* clean Si(001)-2×1, reaction GeH3Cl(g) → GeH3* + Cl* (dissociative adsorption; the two halves go to facing atoms of two dimer rows) at whichever two nearby dimer atoms give the lowest path (bare Si and bare Si), 2.36 nm² cell: RPBE//r²SCAN+rVV10 (remark: not checked against measurements; a state with two lone dangling bonds may have a lower, spin-polarized form) product energy referenced to the separated reactants -1.54 eV
* the gas-phase dissociative ionization e⁻ + ZrMe2 → ZrMe⁺ + CH3 + 2 e⁻: B2GP-PLYP-D3(BJ)//ωB97X-D3(BJ) (remark: not checked against measurements; a ground state's spin is unsure) thermodynamic threshold (T = 0 K) 9.06 eV